InAl3GaSb5 (Cm) by PBEsol -> onset of strong absorption (10 per μm) 1.673 eV, reflectance at 589 nm 44.79 %, refractive index at 589 nm 4.454, refractive index at 193 nm 0.715, extinction coefficient at 193 nm 2.115
IrLiF₆ (R3̄), Na dopant on a Li site, 1 out of 4 by r²SCAN (remark: doubtful: the run may have ended in a false, metastable or unconverged electronic or spin state) -> density of states within about 0.4 eV of the Fermi level 0.343 states/eV per atom, spin polarisation near the Fermi level -97.80 %